Crystal; System; Theory; Remark; Initial-state O 1s binding-energy shift (relative to its element's mean in the defect-free film) [eV]; Initial-state O 1s binding-energy shift (relative to the same atom without the defect) [eV]
amorphous Ga-Zn-O with Ga:Zn = 1:2; "O atom (bonded to 1 Ga and 2 Zn; to 1 Ga and 3 Zn without the defect; 1.58 Å from the defect) at an O vacancy holding two H (charge +2; as one H on metal and a hydroxyl; the missing O was bonded to 1 Ga and 3 Zn; nearest metals Zn at 1.7 Å, Zn at 2.0 Å, Zn at 2.9 Å, Ga at 3.0 Å and Zn at 3.1 Å)"; r²SCAN; "not checked against measurements; a learned potential made the glass; includes a lasting rearrangement of the glass; without the cell's charged background, about 0.2 eV higher per unit of positive charge; with the core hole its sign may differ"; -0.46; 0.21
non-crystalline In–Ga–Zn oxide with [In]:[Ga]:[Zn] = 2:1:3; "O atom (bonded to 2 In, 1 Ga and 1 Zn; 2.78 Å from the defect) at an O vacancy holding two H (charge +2; as one H on metal and a hydroxyl; the missing O was bonded to 2 In and 2 Zn; nearest metals In at 2.1 Å, In at 2.2 Å, Zn at 2.6 Å, Zn at 3.1 Å and Zn at 3.2 Å)"; r²SCAN; "not checked against measurements; a learned potential made the glass; without the cell's charged background, about 0.2 eV higher per unit of positive charge; with the core hole its sign may differ"; 0.32; 0.24
amorphous Ga2O3; "O atom (bonded to 3 Ga; 2.86 Å from the defect) at interstitial H (charge -1; as H on metal; nearest metals Ga at 1.5 Å, Ga at 2.5 Å, Ga at 2.8 Å, Ga at 3.0 Å and Ga at 3.2 Å)"; r²SCAN; "not checked against measurements; a learned potential made the glass; usually not the lowest form at this charge; includes a lasting rearrangement of the glass; without the cell's charged background, about 0.2 eV higher per unit of positive charge; with the core hole its sign may differ"; 0.54; -0.10
non-crystalline In–Ga–Zn oxide with [In]:[Ga]:[Zn] = 3:2:1; "O atom (bonded to 2 In and 1 Ga; to 3 In and 1 Ga without the defect; 2.51 Å from the defect) at an O vacancy holding one H (charge -1; as H on metal; the missing O was bonded to 1 In, 1 Ga and 1 Zn; nearest metals In at 1.9 Å, Ga at 2.0 Å, Zn at 2.4 Å, In at 2.5 Å and Ga at 3.0 Å)"; r²SCAN; "not checked against measurements; a learned potential made the glass; it may ionize in a larger cell; metals trap two of the electrons, and in HSE06 such forms are almost never as stable as charge +1; includes a lasting rearrangement of the glass; without the cell's charged background, about 0.2 eV higher per unit of positive charge; with the core hole its sign may differ"; 0.23; -0.32
non-crystalline In–Ga–Zn oxide with [In]:[Ga]:[Zn] = 3:1:2; "O atom (of a hydroxyl; neighbours Zn at 1.92 Å (which has 4 O), Zn at 2.03 Å (5 O), Zn at 2.15 Å (4 O); H at 0.973 Å; 0.97 Å from the defect) at interstitial H (charge +1; as a hydroxyl; nearest metals Zn at 2.4 Å, Zn at 2.5 Å, Zn at 2.7 Å, Zn at 2.8 Å and Ga at 3.1 Å)"; r²SCAN; "not checked against measurements; a learned potential made the glass; without the cell's charged background, about 0.2 eV higher per unit of positive charge; with the core hole its sign may differ"; 0.96; 1.23
amorphous In-Zn oxide (In:Zn = 5:1); "O atom (bonded to 3 In and 1 Zn; to 4 In without the defect; 3.19 Å from the defect) at an O vacancy holding two H (charge 0; as two H on metals; the missing O was bonded to 3 In; nearest metals In at 1.8 Å, In at 2.3 Å, In at 2.4 Å, In at 3.1 Å and In at 3.3 Å)"; r²SCAN; "not checked against measurements; a learned potential made the glass; with the core hole its sign may differ"; 0.23; -0.06
amorphous In-Zn-O with In:Zn = 2:1; "O atom (bonded to 4 In and 1 Zn; 3.71 Å from the defect) at interstitial H (charge -1; as a hydroxyl; nearest metals In at 2.6 Å, In at 2.8 Å, In at 2.8 Å, In at 2.8 Å and In at 3.2 Å)"; r²SCAN; "not checked against measurements; a learned potential made the glass; it may ionize in a larger cell; metals trap two of the electrons, and in HSE06 such forms are almost never as stable as charge +1; includes a lasting rearrangement of the glass; without the cell's charged background, about 0.2 eV higher per unit of positive charge; with the core hole its sign may differ"; -0.01; -0.08
non-crystalline In–Ga–Zn oxide with [In]:[Ga]:[Zn] = 3:1:1; "O atom (bonded to 3 In and 1 Ga; to 2 In and 1 Ga without the defect; 3.12 Å from the defect) at an O vacancy with one H 2.9 Å away (charge -1; as H on metal; the missing O was bonded to 2 In, 1 Ga and 1 Zn; the metals nearest to the vacant site are Ga at 1.4 Å, In at 2.0 Å, In at 2.2 Å, Zn at 2.4 Å and Ga at 3.2 Å)"; r²SCAN; "not checked against measurements; a learned potential made the glass; the structure isn't a minimum in HSE06; it may ionize in a larger cell; metals trap two of the electrons, and in HSE06 such forms are almost never as stable as charge +1; without the cell's charged background, about 0.2 eV higher per unit of positive charge; with the core hole its sign may differ"; 0.27; -0.26
non-crystalline In–Ga–Zn oxide with [In]:[Ga]:[Zn] = 1:2:1; "O atom (bonded to 3 In; 2.96 Å from the defect) at an O vacancy holding two H (charge +2; as one H on metal and a hydroxyl; the missing O was bonded to 1 In, 1 Ga and 1 Zn; nearest metals Zn at 1.9 Å, Ga at 2.1 Å, In at 2.9 Å, Ga at 3.3 Å and Ga at 3.3 Å)"; r²SCAN; "not checked against measurements; a learned potential made the glass; without the cell's charged background, about 0.2 eV higher per unit of positive charge; with the core hole its sign may differ"; -0.24; -0.10
amorphous In-Ga-Zn oxide (In:Ga:Zn = 1:1:2); "O atom (bonded to 2 Ga and 1 Zn; 2.60 Å from the defect) at interstitial H (charge +1; as a hydroxyl; nearest metals Ga at 2.5 Å, In at 2.6 Å, In at 2.7 Å, Ga at 2.9 Å and Zn at 3.0 Å)"; r²SCAN; "not checked against measurements; a learned potential made the glass; without the cell's charged background, about 0.2 eV higher per unit of positive charge; with the core hole its sign may differ"; 0.26; 0.00
amorphous In-Ga-O with In:Ga = 1:5; "O atom (bonded to 1 In and 2 Ga; 3.20 Å from the defect) at interstitial H (charge +1; as a hydroxyl; nearest metals Ga at 2.4 Å, Ga at 2.5 Å, Ga at 2.9 Å, In at 3.0 Å and Ga at 3.1 Å)"; r²SCAN; "not checked against measurements; a learned potential made the glass; includes a lasting rearrangement of the glass; without the cell's charged background, about 0.2 eV higher per unit of positive charge; with the core hole its sign may differ"; -0.16; 0.06
non-crystalline In–Ga–Zn oxide with [In]:[Ga]:[Zn] = 2:1:1; "O atom (bonded to 4 In; to 3 In and 1 Ga without the defect; 2.25 Å from the defect) at an O vacancy (charge +2; the missing O was bonded to 2 In and 1 Ga; nearest metals In at 2.0 Å, In at 2.3 Å, Ga at 2.5 Å, In at 3.1 Å and In at 3.4 Å)"; r²SCAN; "not checked against measurements; a learned potential made the glass; includes a lasting rearrangement of the glass; without the cell's charged background, about 0.2 eV higher per unit of positive charge; with the core hole its sign may differ"; 0.34; 0.28
amorphous InGaZnO4 of low density (5.24 g/cm³); "O atom (bonded to 2 In, 1 Ga and 1 Zn; 3.46 Å from the defect) at an O vacancy holding one H (charge -1; as H on metal; the missing O was bonded to 1 In, 1 Ga and 1 Zn; nearest metals Ga at 1.5 Å, Zn at 1.7 Å, In at 2.3 Å, Zn at 3.0 Å and Zn at 3.3 Å)"; r²SCAN; "not checked against measurements; a learned potential made the glass; it may ionize in a larger cell; metals trap two of the electrons, and in HSE06 such forms are almost never as stable as charge +1; without the cell's charged background, about 0.2 eV higher per unit of positive charge; with the core hole its sign may differ"; -0.02; -0.07
amorphous Ga-Zn-O with Ga:Zn = 5:1; "O atom (bonded to 3 Ga; 2.64 Å from the defect) at interstitial H (charge -1; as H on metal; nearest metals Ga at 1.6 Å, Ga at 2.1 Å, Ga at 2.5 Å, Ga at 3.0 Å and Ga at 3.7 Å)"; r²SCAN; "not checked against measurements; a learned potential made the glass; usually not the lowest form at this charge; includes a lasting rearrangement of the glass; without the cell's charged background, about 0.2 eV higher per unit of positive charge; with the core hole its sign may differ"; -0.56; -0.34
amorphous In-Ga-Zn oxide (In:Ga:Zn = 1:3:6); "O atom (bonded to 1 In, 2 Ga and 1 Zn; 2.73 Å from the defect) at an O vacancy (charge +2; the missing O was bonded to 1 Ga and 3 Zn; nearest metals Zn at 1.7 Å, Ga at 2.3 Å, Ga at 2.6 Å, Zn at 2.8 Å and Zn at 2.8 Å)"; r²SCAN; "not checked against measurements; a learned potential made the glass; includes a lasting rearrangement of the glass; without the cell's charged background, about 0.2 eV higher per unit of positive charge; with the core hole its sign may differ"; -0.33; -0.31
amorphous In-Ga-O with In:Ga = 3:1; "O atom (bonded to 3 In and 1 Ga; 3.50 Å from the defect) at an O vacancy (charge 0; the missing O was bonded to 3 In; nearest metals In at 1.6 Å, In at 1.8 Å, In at 2.3 Å, Ga at 3.6 Å and In at 3.8 Å)"; r²SCAN; "not checked against measurements; a learned potential made the glass; with the core hole its sign may differ"; -0.02; -0.07
amorphous In-Zn-O with In:Zn = 1:5; "O atom (bonded to 2 In and 1 Zn; 3.15 Å from the defect) at an O vacancy (charge +2; the missing O was bonded to 2 In and 2 Zn; nearest metals In at 2.4 Å, In at 2.5 Å, Zn at 2.6 Å, Zn at 2.6 Å and Zn at 3.4 Å)"; r²SCAN; "not checked against measurements; a learned potential made the glass; without the cell's charged background, about 0.2 eV higher per unit of positive charge; with the core hole its sign may differ"; -0.24; 0.23
amorphous In-Ga-O with In:Ga = 1:2; "O atom (bonded to 2 In and 2 Ga; 2.80 Å from the defect) at an O vacancy holding one H (charge +1; as H on metal; the missing O was bonded to 2 In and 1 Ga; nearest metals Ga at 1.7 Å, In at 2.1 Å, In at 2.3 Å, Ga at 3.4 Å and Ga at 3.5 Å)"; r²SCAN; "not checked against measurements; a learned potential made the glass; without the cell's charged background, about 0.2 eV higher per unit of positive charge; with the core hole its sign may differ"; 0.53; 0.38
amorphous In-Zn-O with In:Zn = 1:2; "O atom (bonded to 1 In and 3 Zn; 3.15 Å from the defect) at an O vacancy (charge 0; the missing O was bonded to 4 Zn; nearest metals Zn at 1.6 Å, Zn at 1.7 Å, Zn at 1.8 Å, Zn at 2.4 Å and Zn at 3.4 Å)"; r²SCAN; "not checked against measurements; a learned potential made the glass; with the core hole its sign may differ"; -0.13; -0.07
amorphous Ga-Zn-O with Ga:Zn = 2:1; "O atom (bonded to 2 Ga and 2 Zn; 3.07 Å from the defect) at interstitial H (charge -1; as H on metal; nearest metals Ga at 1.6 Å, Zn at 2.5 Å, Zn at 3.0 Å, Zn at 3.1 Å and Zn at 3.2 Å)"; r²SCAN; "not checked against measurements; a learned potential made the glass; usually not the lowest form at this charge; without the cell's charged background, about 0.2 eV higher per unit of positive charge; with the core hole its sign may differ"; 0.14; 0.19
amorphous In-Ga-O with In:Ga = 2:1; "O atom (bonded to 1 In and 2 Ga; to 2 In and 1 Ga without the defect; 3.50 Å from the defect) at interstitial H (charge -1; as a hydroxyl; nearest metals In at 2.6 Å, In at 2.6 Å, Ga at 2.8 Å, Ga at 2.9 Å and In at 2.9 Å)"; r²SCAN; "not checked against measurements; a learned potential made the glass; it may ionize in a larger cell; metals trap two of the electrons, and in HSE06 such forms are almost never as stable as charge +1; includes a lasting rearrangement of the glass; without the cell's charged background, about 0.2 eV higher per unit of positive charge; with the core hole its sign may differ"; -0.89; -0.51
amorphous In-Ga-Zn oxide (In:Ga:Zn = 1:1:4); "O atom (bonded to 1 In and 3 Zn; 3.07 Å from the defect) at an O vacancy with one H 3.0 Å away (charge -1; as H on metal; the missing O was bonded to 1 In and 2 Zn; the metals nearest to the vacant site are In at 1.5 Å, Zn at 1.7 Å, Zn at 2.6 Å, Ga at 3.1 Å and Zn at 3.1 Å)"; r²SCAN; "not checked against measurements; a learned potential made the glass; metals trap two of the electrons, and in HSE06 such forms are almost never as stable as charge +1; without the cell's charged background, about 0.2 eV higher per unit of positive charge; with the core hole its sign may differ"; -0.36; -0.01
non-crystalline In–Ga–Zn oxide with [In]:[Ga]:[Zn] = 1:4:1; "O atom (bonded to 3 Ga; 2.88 Å from the defect) at an O vacancy (charge +2; the missing O was bonded to 1 In and 2 Ga; nearest metals Ga at 2.6 Å, In at 2.6 Å, Ga at 2.8 Å, Ga at 3.0 Å and Ga at 3.2 Å)"; r²SCAN; "not checked against measurements; a learned potential made the glass; without the cell's charged background, about 0.2 eV higher per unit of positive charge; with the core hole its sign may differ"; 0.16; 0.52
amorphous In2O3; "O atom (bonded to 3 In; 3.60 Å from the defect) at an O vacancy (charge +2; the missing O was bonded to 4 In; nearest metals In at 2.3 Å, In at 2.5 Å, In at 2.5 Å, In at 2.7 Å and In at 3.7 Å)"; r²SCAN; "not checked against measurements; a learned potential made the glass; without the cell's charged background, about 0.2 eV higher per unit of positive charge; with the core hole its sign may differ"; -0.23; -0.14